## Cd4S3Te [Amm2], ε_biax = +3% in the (010) plane
PET-OMat-S (machine-learned potential) results
volume per atom: 30 A^3/atom

## InSc3O6 [R3], +1% biaxial strain in the (0001) plane
DFT (PBE) results
volume per atom: 12 A^3/atom

## NbTaLi2O6 [R3]
MACE-MPA-0 (machine-learned potential) results
volume per atom: 12 A^3/atom

## Fe2KAs2 [I4/mmm], uniaxial strain ∥ [110]: -1.5%
DFT (PBE) results
volume per atom: 20 A^3/atom

## Pt2GeSi [Pm]
PET-OMat-S (machine-learned potential) results
volume per atom: 16 A^3/atom

## Pb8SSe7 [Amm2], uniaxial strain ∥ [100]: +2%
GFN1-xTB (tight binding) results
volume per atom: 26 A^3/atom

## W3MoS8 [P-6m2], +2.4% biaxial strain in the (0001) plane
GFN1-xTB (tight binding) results
volume per atom: 18 A^3/atom

## GaInCdSe4 [I-4], ε_biax = -1.5% in the (110) plane
DFT (PBE) results
volume per atom: 28 A^3/atom

## AlBN2 [R3m]
PW91 results
volume per atom: 8 A^3/atom

## YEuSi4N7 [P63mc]
PBE+U results
volume per atom: 12 A^3/atom

## Zr3NbO8 [R-3m]
DFT (PBEsol) results
volume per atom: 11 A^3/atom

## Pd5CoFe2 [P4/mmm]
PET-OMat-S (machine-learned potential) results
volume per atom: 14 A^3/atom